[CCSD(T)//PBE0-D3(BJ)] the gas-phase reaction Al(N(CH3)2)2Cl → AlH(N(CH3)2)Cl + CH3NCH2 (remark: the same calculation in ωB97M-V missed its lab check on main-group barriers): ΔH‡(298 K), single step = 179.4 kJ/mol
[r2SCAN+rVV10//PBE0-D3(BJ)] gas-phase reaction Al(CH3CH(CH2)CH3)2(hfac) → Al(CH3CH(CH2)CH3)(hfac)(CH3) + CH3CHCH2, hfac: hexafluoroacetylacetonate (remark: the same calculation in ωB97M-V missed its lab check on main-group barriers): ΔH‡(298 K), single step = 203.5 kJ/mol
[r2SCAN-D4//PBE0-D3(BJ)] gas-phase reaction Al(NEt2)3 + H2O → Al(NEt2)2(OH) + HNEt2 (remark: not checked against measurements; the saddle lies below the separated products; the reactants first form a complex; the barrier from the reactants' complex may be much higher): ΔH^‡ at 298 K for one step, referenced to isolated reactants = -68.1 kJ/mol
[CCSD(T)//ωB97X-D3(BJ)] metathesis reaction SiHCl3 + TiCl4 → SiCl4 + TiHCl3 in the gas phase (remark: not checked against measurements; its basis overbinds saddles with such heavy atoms, so the barrier is probably too low): H(TS) − H(separated reactants) at 298 K on the singlet (S = 0) surface = 126.3 kJ/mol
[CCSD(T)//PBE0-D3(BJ)] the gas-phase reaction Al(N(CH3)2)2(CH3O) → AlH(N(CH3)2)2 + HCHO (remark: the same calculation in ωB97M-V missed its lab check on main-group barriers): ΔH‡(298 K), single step = 211.6 kJ/mol
[ωB97M-V] the gas-phase reaction BiI3 + H2O → BiI2(OH) + HI (remark: not checked against measurements; the saddle lies below the separated products; the barrier from the reactants' complex may be much higher): ΔH^‡ at 298 K for one step, referenced to isolated reactants = 77.0 kJ/mol, Δ‡G (one step, 298 K, 1 bar, from separated reactants) = 118 kJ/mol, Δ‡G (one step, 500 K, 1 bar, from separated reactants) = 147 kJ/mol, Δ‡G (one step, 700 K, 1 bar, from separated reactants) = 175 kJ/mol, activation entropy ΔS‡ at 298 K and 1 bar, elementary step, referenced to the isolated reactants = -137 J/(mol K)
[ωB97M-V//ωB97X-D3(BJ)] metathesis reaction Nb(CH3)3Cl2 + AlH3 → NbH(CH3)2Cl2 + AlH2(CH3) in the gas phase (remark: not checked against measurements; the saddle lies below the separated products): H(TS) − H(separated reactants) at 298 K on the singlet (S = 0) surface = -54.9 kJ/mol
[CCSD(T)//PBE0-D3(BJ)] gas-phase reaction Ta(NtBu)H(NEt2)2 → Ta(NtBu)(NEt2) + HNEt2 (remark: not checked against measurements; the saddle lies below the separated products): one-step activation enthalpy at 298 K = 233.4 kJ/mol
[CCSD(T)//PBE0-D3(BJ)] gas-phase reaction Sb(OEt)3 → SbH(OEt)2 + MeCHO (remark: not checked against measurements): one-step activation enthalpy at 298 K = 182.7 kJ/mol
[RPBE//PBE0-D3(BJ)] gas-phase reaction Al(C2H5)2(EtCp) → Al(cyclo[C(CH2CH2)CHCHCHCH])(C2H5) + C2H6 (remark: the same calculation in ωB97M-V missed its lab check on main-group barriers): ΔH‡(298 K), single step = 180.3 kJ/mol
[PBE0-D3(BJ)//ωB97X-D3(BJ)] reaction of HfI4 with HCl to form HfClI3 and HI in the gas phase (remark: the same calculation in ωB97M-V missed its lab check on activation energies): H(TS) − H(separated reactants) at 298 K on the singlet (S = 0) surface = 12.1 kJ/mol
[ωB97M-V//PBE0-D3(BJ)] gas-phase reaction SiMe3(OEt) + HF → SiMe2F(OEt) + CH4 (remark: not checked against measurements; the barrier from the reactants' complex may be much higher): ΔH^‡ at 298 K for one step, referenced to isolated reactants = 123.6 kJ/mol, Δ‡G (one step, 298 K, 1 bar, from separated reactants) = 169 kJ/mol, Δ‡G (one step, 500 K, 1 bar, from separated reactants) = 200 kJ/mol, Δ‡G (one step, 700 K, 1 bar, from separated reactants) = 231 kJ/mol
[r2SCAN-D4//PBE0-D3(BJ)] gas-phase reaction MgEt2 + NH3 → MgEt(NH2) + C2H6 (remark: not checked against measurements; the barrier from the reactants' complex may be much higher): ΔH^‡ at 298 K for one step, referenced to isolated reactants = -15.8 kJ/mol
[ωB97M-V//ωB97X-D3(BJ)] the gas-phase silylation Ta((CH3)3CN)(N(CH3)2)3 + Si2H6 → Ta((CH3)3CN)(N(CH3)2)2(SiH3) + SiH3N(CH3)2 (remark: not checked against measurements): H(TS) − H(separated reactants) at 298 K on the singlet (S = 0) surface = 51.5 kJ/mol
[ωB97M-V//ωB97X-D3(BJ)] oxidative addition Pt(CH2CHCH2)2(g) + NH3(g) → PtH(CH2CHCH2)2(NH2)(g) (remark: this method missed its lab check on activation energies): H(TS) − H(separated reactants) at 298 K on the singlet (S = 0) surface = 180.2 kJ/mol
[ωB97M(2)//PBE0-D3(BJ)] the gas-phase reaction Y(OMe)3 → YH(OMe)2 + HCHO (remark: not checked against measurements; the saddle lies below the separated products): one-step activation enthalpy at 298 K = 180.0 kJ/mol
[CCSD(T)//PBE0-D3(BJ)] the gas-phase reaction MoO(NMe2)4 → Mo(O)H(NMe2)3 + MeN=CH2 (remark: not checked against measurements): one-step activation enthalpy at 298 K = 167.8 kJ/mol
[ωB97M-V//PBE0-D3(BJ)] gas-phase reaction Pd(iPr-amd)2 + H2O → Pd(OH)(iPr-amd) + HiPr-amd, iPr-amd: N,N'-diisopropylacetamidinato (remark: not checked against measurements; the saddle lies below the separated products; the barrier from the reactants' complex may be much higher): ΔH^‡ at 298 K for one step, referenced to isolated reactants = 27.3 kJ/mol, Δ‡G (one step, 298 K, 1 bar, from separated reactants) = 74 kJ/mol, Δ‡G (one step, 500 K, 1 bar, from separated reactants) = 105 kJ/mol, Δ‡G (one step, 700 K, 1 bar, from separated reactants) = 136 kJ/mol
[PBE0-D3(BJ)] the gas-phase reaction Al(CH2CHCH2)(N(CH3)2)2 → Al(CH2CHCH)(N(CH3)2) + HN(CH3)2 (remark: the same calculation in ωB97M-V missed its lab check on main-group barriers; the saddle lies below the separated products): ΔH‡(298 K), single step = 140.0 kJ/mol, activation entropy at 298 K and 1 bar (one step) = -19 J/(mol K)
[ωB97M-V] gas-phase reaction BH2(iBu) → BH3 + Me2C=CH2 (remark: this method missed its lab check; the saddle lies below the separated products): one-step activation enthalpy at 298 K = 59.5 kJ/mol, Gibbs free energy of activation at 298 K and 1 bar (one step) = 66 kJ/mol, Gibbs free energy of activation at 500 K and 1 bar (one step) = 70 kJ/mol, Gibbs free energy of activation at 700 K and 1 bar (one step) = 75 kJ/mol, entropy of activation at 298 K and 1 bar (one step) = -22 J/(mol K)
[PBE0-D3(BJ)//ωB97X-D3(BJ)] gas-phase reaction Hf(CH3)2Cp2 + C6H5OH → Hf(OC6H5)(CH3)2Cp + CpH, second reactant: a molecular model of a phenolic hydroxyl; surface modeled: an oxidised carbon mask, or a resist (remark: not checked against measurements; part of the path wasn't followed, so the barrier may be higher): H(TS) − H(separated reactants) at 298 K on the singlet (S = 0) surface = 65.8 kJ/mol
[PBE0-D3(BJ)//ωB97X-D3(BJ)] gas-phase reaction HfCp2Cl2 + C6H5OH → Hf(OC6H5)Cp2Cl + HCl, second reactant: a molecular model of a phenolic hydroxyl; surface modeled: an oxidised carbon mask, or a resist (remark: not checked against measurements; the saddle lies below the separated products): H(TS) − H(separated reactants) at 298 K on the singlet (S = 0) surface = 18.4 kJ/mol
[ωB97M(2)//PBE0-D3(BJ)] gas-phase reaction Ti(OtBu)4 + H2 → TiH(OtBu)3 + tBuOH (remark: not checked against measurements): ΔH^‡ at 298 K for one step, referenced to isolated reactants = 151.2 kJ/mol
[ωB97M-V//PBE0-D3(BJ)] gas-phase reaction NiHCl → Ni + HCl (remark: not checked against measurements; the program warned about an electronic state): one-step activation enthalpy at 298 K = 179.8 kJ/mol, Gibbs free energy of activation at 298 K and 1 bar (one step) = 180 kJ/mol, Gibbs free energy of activation at 500 K and 1 bar (one step) = 180 kJ/mol, Gibbs free energy of activation at 700 K and 1 bar (one step) = 181 kJ/mol
[PW6B95-D3(BJ)//ωB97X-D3(BJ)] metathesis reaction ZrCl4 + SiH2I2 → ZrCl3I + SiH2ClI in the gas phase (remark: not checked against measurements): H(TS) − H(separated reactants) at 298 K on the singlet (S = 0) surface = 68.3 kJ/mol
[ωB97M-V//PBE0-D3(BJ)] gas-phase reaction Ti(tBu)Cl3 → TiHCl3 + Me2C=CH2 (remark: not checked against measurements): one-step activation enthalpy at 298 K = 136.9 kJ/mol, Gibbs free energy of activation at 298 K and 1 bar (one step) = 138 kJ/mol, Gibbs free energy of activation at 500 K and 1 bar (one step) = 138 kJ/mol, Gibbs free energy of activation at 700 K and 1 bar (one step) = 138 kJ/mol
[r2SCAN-D4//PBE0-D3(BJ)] gas-phase reaction SiH3(NEt2) → SiH(NEt2) + H2 (remark: the same calculation in ωB97M-V missed its lab check): one-step activation enthalpy at 298 K = 233.5 kJ/mol
[RPBE//PBE0-D3(BJ)] the gas-phase reaction AlH2(dmap) → AlH(CH3N(CH3)CH2CH(CH2)O) + H2, dmap: 1-dimethylamino-2-propoxide (remark: the same calculation in ωB97M-V missed its lab check on main-group barriers): ΔH‡(298 K), single step = 234.8 kJ/mol
[PBE0-D3(BJ)] gas-phase reaction WO2I2 + SiH4 → WO2HI + SiH3I (remark: not checked against measurements): ΔH^‡ at 298 K for one step, referenced to isolated reactants = 99.1 kJ/mol, activation entropy ΔS‡ at 298 K and 1 bar, elementary step, referenced to the isolated reactants = -138 J/(mol K)
[CCSD(T)//ωB97X-D3(BJ)] reaction of SiH(CH3)3 with N2H4 to form SiH(CH3)2(NHNH2) and CH4 in the gas phase (remark: the same calculation in ωB97M-V missed its lab check on activation energies): H(TS) − H(separated reactants) at 298 K on the singlet (S = 0) surface = 196.7 kJ/mol
[PBE0-D3(BJ)] gas-phase reaction Ni(acac)2 + H2 → NiH(acac) + Hacac, acac: acetylacetonato (remark: not checked against measurements; the saddle lies below the separated products; a ground state's spin is unsure; the products need a change of spin; oxidative addition wasn't searched): ΔH^‡ at 298 K for one step, referenced to isolated reactants = 117.5 kJ/mol, activation entropy ΔS‡ at 298 K and 1 bar, elementary step, referenced to the isolated reactants = -95 J/(mol K)
[ωB97M(2)//PBE0-D3(BJ)] gas-phase reaction CuCp2 + H2O → CuCp(OH) + CpH (remark: not checked against measurements; the saddle lies below the separated products; the barrier from the reactants' complex may be much higher): ΔH^‡ at 298 K for one step, referenced to isolated reactants = 61.6 kJ/mol